{"formula": "O-doped AlSb (F-43m, 5.4×10²⁰ cm⁻³, 3.12% of Sb sites substituted)", "case": "neutral dopants repeated periodically, r2SCAN-rVV10 lattice constants of the undoped host, site symmetry 3m, SOC neglected", "xc": "HSE06 on r2SCAN geometries", "remark": "not checked against measurements", "oxygen character of the conduction band edge [%]": 0.3, "minority-minus-majority spin splitting of the conduction band minimum (CBM) [eV]": 0.022}